DFT results

We ran PBEsol on a (001) slab of Ir₂O₂F₃ (C2/c, no. 15) (5.4 Å thick film) and found that its electronic DOS in a window of about ±0.2 eV centered on the Fermi energy is 0.732 states/eV per atom.
We ran HSE06 on a (010) slab of Ni₂Ti₂GeSi (Pmc2₁, no. 26) (7.0 Å thick film) and found that its electronic DOS in a window of about ±0.2 eV centered on the Fermi energy is 0.586 states/eV per atom.
When InRh₃Mg₂ (P4/mmm, no. 123) is calculated with rev-vdW-DF2, the electronic DOS in a window of about ±0.2 eV centered on the Fermi energy is 0.497 states/eV per atom.
When a (10-10) film of Hf6AgSb2 (about 13 Å thick (on the ordered crystal's own axes)) is calculated with HSE06, the electronic DOS in a window of about ±0.2 eV centered on the Fermi energy is 0.606 states/eV per atom.
When a (010) slab of NiVGe (Pnma, no. 62) (3.6 Å thick film) is calculated with HSEsol, the electronic DOS in a window of about ±0.2 eV centered on the Fermi energy is 0.340 states/eV per atom.
When a (010) film of TaPt2Si3 (about 9 Å thick (on the ordered crystal's own axes), with V for the outermost Ta) is calculated with r2SCAN, the electronic DOS in a window of about ±0.2 eV centered on the Fermi energy is 0.473 states/eV per atom.
When a (110) slab of Mo₃NbTa₂ (P4/mmm, no. 123) (9.0 Å thick film) is calculated with r2SCAN+SOC, the electronic DOS in a window of about ±0.2 eV centered on the Fermi energy is 0.817 states/eV per atom.
We ran r2SCAN+rVV10 on a (110) slab of BiNiZr (F4̄3m, no. 216) (6.6 Å thick film) and found that its electronic DOS in a window of about ±0.2 eV centered on the Fermi energy is 0.665 states/eV per atom.